## Hf₄CN₃ (Pmmm, orthorhombic)
HSE06 hybrid DFT results
lowest q = 0 optical phonon frequency ν_opt (minus sign if imaginary): 108.0 cm-1

## barium copper telluride (BaCu₂Te₂) (P3̄m1, trigonal), with the lattice vectors of SrCu₂Te₂
GGA-PBEsol results
lowest q = 0 optical phonon frequency ν_opt (minus sign if imaginary): 32.33 cm-1

## Ba-Au-In compound BaAuIn (P6̄m2, hexagonal), with the lattice vectors of BaPdIn
DFT-LDA results
lowest q = 0 optical phonon frequency ν_opt (minus sign if imaginary): 59.51 cm-1

## Ag₂CdZrSe₂Te₂ (Fmm2, orthorhombic)
PET-OMAD-S (machine-learned potential) results
lowest q = 0 optical phonon frequency ν_opt (minus sign if imaginary): 19.45 cm-1